With DFT (r2SCAN), we obtain for a Zn atom (bonded to 4 O; 2.46 Å from the defect) at an O vacancy holding two H (charge +2; as one H on metal and a hydroxyl; the missing O was bonded to 2 In and 1 Zn; nearest metals Zn at 1.9 Å, In at 2.0 Å, In at 2.3 Å, In at 3.2 Å and In at 3.4 Å) in non-crystalline In-Zn oxide of metal composition In:Zn = 1:1 (remark: not checked against measurements; a learned potential made the glass; without the cell's charged background, about 0.2 eV higher per unit of positive charge; with the core hole its sign may differ) a Zn 1s binding energy shift without final-state effects, relative to the Zn average in the defect-free film of 0.21 eV and a Zn 1s binding energy shift without final-state effects, relative to the same atom in the absence of the defect of 0.25 eV.
With HSE06 on r²SCAN geometries, we obtain for B-substituted diamond (Fd-3m, B/(B+C) = 1.56%, B content 2.8×10²¹ cm⁻³) (periodic dopants in charge state q = 0, undoped lattice parameters from r2SCAN, w/o SOC) (remark: not checked against measurements) a doped-to-undoped band velocity ratio at the Fermi surface, corrected for supercell band folding of 1, a fraction of spectral weight remaining in the unfolded band at the Fermi surface (FS) of 90 %, a projection of the band onto B atoms at the Fermi surface of 5.4 % and a fraction of the band on the replaced host atom prior to doping, at the Fermi surface of 1.6 %.
Calculations on the gas-phase silylation Ir(MeCp)(cod) + SiH4 → Ir(SiH3)(cod) + MeCpH (MeCpH: 1-methylcyclopentadiene, cod: 1,5-cyclooctadiene) with PW6B95-D3(BJ)//ωB97X-D3(BJ) (remark: not checked against measurements) yield an enthalpy of the singlet transition state for step 2 of 2 relative to the separated reactants at 298 K of 122.4 kJ mol⁻¹.
With PBEsol + transition-state theory with r²SCAN vibrations, we obtain for the Si vacancy on Si-terminated MnP-type PdSi(011) (ideal cut, lowest-energy termination) (remark: the same calculation in r2SCAN missed its lab check on pure metals' adatoms; this ideal face wouldn't be stable in equilibrium) a decimal logarithm of the defect diffusivity in cm²/s for surface migration across [100] at 300 °C of -13.3, a log10(δD_s / cm³ s⁻¹) at 100 °C across [100], stoichiometric crystal of -32.5, a log10(δD_s / cm³ s⁻¹) at 300 °C across [100], stoichiometric crystal of -24.7 and a log10(δD_s / cm³ s⁻¹) at 400 °C across [100], stoichiometric crystal of -22.6.
Calculations on a W atom (in F5W; bonded to 5 F, and to Si of the surface) of reacted WF6 (split into F5W (on Si) and F (on Si)) on clean (010)-oriented NiSi surface (Pnma convention, b shorter than a and c) (surface coverage 0.89 nm⁻²) with r²SCAN on r²SCAN+rVV10 geometries (remark: the thin slab distorts; the surface is metastable, as it has a lower form; other products may be lower) yield an atoms-in-molecules (AIM) charge on W in the ground state of 2.32 e, an atoms-in-molecules (AIM) charge on W with the core vacancy present and its charge counted of 1.92 e and a ΔN_Bader of the adsorbate (core-hole state minus ground state, overestimates charge transfer) of 1.26.
Calculations on the 180° domain boundary on (10-10) in wurtzite Al0.750Yb0.250N (inversion boundary IDB* with zigzag structure, one sample of random alloy disorder on 216 sites) with r²SCAN+rVV10 yield an a (single domain) of 3.273 Å and a unit-cell parameter c in the single-domain state of 5.070 Å.
Calculations on the reaction Ru(tmm)(CO)3 → Ru(tmm)(CO)2* + CO* (Ru(tmm)(CO)3 = tricarbonyl(trimethylenemethane)ruthenium) at a full inhibitor layer of HCOOH (bound by HCOOH → CHO2* + ½ H2; 5.6 per nm²), less one molecule per cell, on TiN(100) (clean surface) (1.78 nm² surface unit cell) with rev-vdW-DF2//r²SCAN+rVV10 (remark: not checked against measurements; from a constrained structure, not a true saddle; its electronic state is in doubt; the top may be a constrained point on the way into the layer) yield a transition-state level, with the zero of energy at the separated reactants of 0.68 eV, an ETS − EIS, with the adsorbed state as initial state (IS) of 1.51 eV and a shift of the transition-state energy by the inhibitor, inhibited less uninhibited surface, each at its best site of 0.97 eV.
With ωB97X-D3(BJ), we obtain for gaseous InCl2(NEtMe)⁺ (doublet, cation of: dichloro(ethylmethylamido)indium) (remark: the ion is at best metastable) a Hirshfeld charge of the indium atom of 0.74 e, a net charge on each Cl atom from Hirshfeld population analysis of -0.14 e, a stockholder (Hirshfeld) charge on the ethyl(methyl)amido ligand of 0.55 e, a Hirshfeld spin density on In of 0.02, a spin population (Hirshfeld) of each chlorine atom of 0.00 and a Hirshfeld spin population (Nα − Nβ) of the N(Et)Me group of 0.98.
Calculations on a F interstitial in hexagonal gallium(III) nitride (in the lowest-energy configuration along its migration path) with DFT-PBEsol (remark: a rival form or path lies close; not checked against measurements) yield a lowest eigenvalue of the elastic dipole tensor in charge state -1, with the Fermi level at the VBM (positive for lattice expansion) of 8.7 eV, a middle principal elastic dipole moment at charge -1, Fermi level at VBM (sign convention: positive expands the crystal) of 8.7 eV and a highest principal component of the elastic dipole tensor, P_max (charge state -1, Fermi level at the valence band maximum, positive for expansion of the host) of 11.7 eV.
With DFT (r2SCAN), we obtain for the (111) surface of nickel disilicide (NiSi2) in Fm-3m, cubic (C1 fluorite lattice cleaved at a 1.55 Å interlayer gap, 15.5 Å slab relaxed with 1×1 in-plane periodicity, Si as the outer layer of each face) a workfunction of 4.67 eV. As measured, NiSi2 (Fm-3m) has a work function of 5.03 eV.
Calculations on cubic SiC (3C, F-43m) with 6.25% of the silicon atoms replaced by boron (3.0×10²¹ cm⁻³) (periodic dopants in charge state q = 0, undoped lattice parameters from r2SCAN, w/o SOC) with TASK on r²SCAN geometries (remark: not checked against measurements) yield an energy shift of the top of the valence band on doping, with the cores of the host atoms lined up of 0.266 eV, a fraction of spectral weight preserved at the valence band edge of 97 %, a B-projected weight of the valence-band edge of 2.1 %, a CBM energy of the doped crystal relative to the pristine CBM, after alignment at the host cores of 0.257 eV, a retained spectral weight at the conduction band minimum (CBM) of 99 % and a B character at the bottom of the conduction band of 1.0 %.
With ωB97X-D3(BJ), we obtain for gaseous MoO2EtCl⁺ (doublet, cation of: chloro(ethyl)dioxomolybdenum) a Hirshfeld charge of the molybdenum atom of 1.01 e, a net charge on each O atom from Hirshfeld population analysis of -0.22 e, a net Hirshfeld charge on the Et ligand of 0.47 e, a Hirshfeld charge of the chlorine atom of -0.04 e, a Hirshfeld spin density on Mo of 0.21 and a spin population (Hirshfeld) of each oxygen atom of 0.05.